First-principles data

Ti3Mo2Pt (P4/mmm), neutral Ti vacancy (next to 4 Mo, 4 Pt and 6 Ti), 24-atom cell by HSE06 hybrid DFT => density of states within about 0.4 eV of the Fermi level 0.820 states/eV per atom